MS-B86bl run on sodium lithium rhodium hydride Na2LiRhH6 (No. 225) finished: electron effective mass m* = 0.71 m_e
r2SCAN+D3(BJ)-ATM run on Mg2Zn3S2O3 (No. 1) finished: electron effective mass m* = 0.25 m_e